Compound	Case	Method	Remark	Result
single Y atom on S-deficient freestanding monolayer GaS, one S atom removed from the top surface	relaxed adsorption configuration, approached from below	r2SCAN+rVV10	-	Bader charge of Y 1.76 e; Hirshfeld moment of Y 0.02 μB; net spin moment 1 μB; shortest Y-S distance 2.56 Å; shortest Y-Ga distance 2.71 Å
Si4O5N2/Si(001) interface	Si dangling bond (backed by three Si, a centre of the Pb family) near the interface, 0.9 Å into the Si from interface 1, total charge +1, reaction: Si-H + H on an anion → bare Si + H2	HISS	one path at one site in one model; the H2 is bound to the site; the same calculation in HSE06 missed its lab check	forward barrier 1.21 eV; reverse barrier 0.29 eV; reaction energy (final less initial state) 0.92 eV
amorphous InGaZnO4	O atom (neighbours Ga at 1.83 Å (which has 4 O), Zn at 1.95 Å (4 O), In at 2.06 Å (5 O); 2.53 Å from the defect) at an O vacancy (charge 0; the missing O was bonded to 1 In and 2 Zn; nearest metals Zn at 1.9 Å, In at 1.9 Å, Zn at 2.3 Å, Ga at 2.8 Å and Ga at 3.0 Å), 1 eV broadening, energy scale calibrated to ZnO's measured peak	r2SCAN with a full core hole	not checked against measurements; a learned potential made the glass	peak cross-section of the O K-edge absorption (1st of 4 peaks) 0.73 Mb; peak cross-section of the O K-edge absorption (2nd of 4 peaks) 0.79 Mb; peak cross-section of the O K-edge absorption (3rd of 4 peaks) 0.93 Mb; peak cross-section of the O K-edge absorption (4th of 4 peaks) 0.35 Mb
gaseous RuHCl3⁻	doublet, anion of: trichlorohydridoruthenium	ωB97M-V//ωB97X-D3(BJ)	a ground state's spin is unsure	electronic energy of the quartet relative to the doublet 0.08 eV
amorphous Si3N4 with 4.3 NH2 and 4.3 NH per nm²	reaction [C2F3O2]* + Hf(NMe2)4 → NMe2* + [C2F3O2]Hf(NMe2)3 (Hf(NMe2)4 = tetrakis(dimethylamido)hafnium) at a full inhibitor layer of CF3COOH (bound by CF3COOH + NH2* → C2O2F3* + NH3; 3.4 per nm²), 1.16 nm² cell	HSE06-D3(BJ)//r2SCAN+rVV10	not checked against measurements; its edge-sharing tetrahedra may be unusually reactive; one patch of a glass that a learned potential made; the slab has a lower form	reaction energy (from the separated reactants to the adsorbed products) -1.42 eV; reaction energy (from the separated reactants to the separated products) -0.95 eV
Si (silicon)	Ta_Si, neutral charge state, 1 unpaired electron, defect concentration 1 × 10²⁰ cm⁻³	r2SCAN + T-matrix and Boltzmann transport	this method missed its lab check; leaves out scattering by the defect's spin or reorientation; rough, as its electronic state depends on the k-points; sensitive to a small gap between the defect's levels	mean phonon-defect scattering rate (1 THz) 2.1 ns⁻¹; mean phonon-defect scattering rate (1.5 THz) 33 ns⁻¹; mean phonon-defect scattering rate (2 THz) 710 ns⁻¹; mean phonon-defect scattering rate (3 THz) 160 ns⁻¹; mean phonon-defect scattering rate (4 THz) 200 ns⁻¹; mean phonon-defect scattering rate (6 THz) 120 ns⁻¹
near-interface H interstitial at coherently strained Al0.25Ga0.75N on GaN(0001)	2.5 Å into the Al0.25Ga0.75N from interface 1, the Ga face, (0001), of GaN against Al0.25Ga0.75N, bonded to 1 Ga + 1 N at charge +1, bonded to 1 Al + 2 Ga at charge -1	HISS	one site in one model; one charge is only metastable; its depth differs with its charge; the same calculation in HSE06 missed its lab check	transition level above valence band of GaN (+1/0) 4.20 eV
hydroxylated m-ZrO2(-111) with 4.5 bridging OH/nm²	band of the skeletal bend at Zr bonded to Cl and six O (mixed with the Hf-O stretch of O bonded to Hf and two Zr; bend of OH bonded to Hf and Zr; one mode per cell) at the reacting site after the step O-H* + HfCl4 → O-HfCl3* + HCl, 1.3 nm² surface cell	PBEsol	not checked against measurements; the product may have lower forms; rough, from few k-points	infrared intensity (per cell, summed over both in-plane directions) 220 km/mol